Q: What does r2SCAN+rVV10 give for Sn$_{6}$PSe$_{3}$S$_{2}$ [C2/m]?
A: The formation enthalpy is -0.35 eV per atom.

Q: What does r2SCAN give for SnAg$_{8}$Mg$_{2}$ [C2/m]?
A: The formation enthalpy is -0.07 eV per atom.

Q: What does r2SCAN+rVV10 give for C$_{7}$H$_{3}$F$_{3}$O$_{2}$ [P2$_{1}$/c]?
A: The formation enthalpy is -0.68 eV per atom.

Q: What does r2SCAN+U give for V$_{2}$MnO$_{4}$ [P1]?
A: The formation enthalpy is -2.38 eV per atom.

Task: estimate the r2SCAN result for FeNbSi [P2$_{1}$/m].
Answer: formation enthalpy -0.55 eV per atom

Q: What does r2SCAN give for Co$_{3}$Mn$_{4}$Cr [P4/mmm]?
A: The formation enthalpy is -0.13 eV per atom.

Task: estimate the r2SCAN+rVV10 result for CrMgCs$_{2}$S$_{4}$ [Fddd].
Answer: formation enthalpy -1.28 eV per atom

Q: What does r2SCAN+rVV10 give for C$_{17}$H$_{14}$N$_{2}$O$_{2}$ [P$\bar{1}$]?
A: The formation enthalpy is -0.07 eV per atom.

Q: What does r2SCAN+rVV10 give for SnNbCl6 [C2/m]?
A: The formation enthalpy is -1.39 eV per atom.

Task: estimate the r2SCAN result for InCuRu$_{2}$Sc$_{4}$ [R$\bar{3}$m].
Answer: formation enthalpy -0.49 eV per atom

Q: What does r2SCAN give for ZnZrMg [I4mm]?
A: The formation enthalpy is -0.15 eV per atom.

Q: What does r2SCAN give for Sn$_{4}$Ga$_{3}$MgSr$_{2}$ [P$\bar{4}$m2]?
A: The formation enthalpy is -0.35 eV per atom.

Q: What does r2SCAN give for Cu$_{2}$NiLa [Cmcm]?
A: The formation enthalpy is -0.18 eV per atom.

Task: estimate the r2SCAN result for Pt$_{3}$La$_{3}$Ge [C2/m].
Answer: formation enthalpy -1.16 eV per atom

Q: What does r2SCAN give for RuNi$_{3}$La$_{2}$P$_{4}$ [P$\bar{4}$m2]?
A: The formation enthalpy is -1.04 eV per atom.

Q: What does r2SCAN give for Ga$_{4}$Pt$_{3}$RhLa$_{2}$ [P$\bar{4}$m2]?
A: The formation enthalpy is -1.05 eV per atom.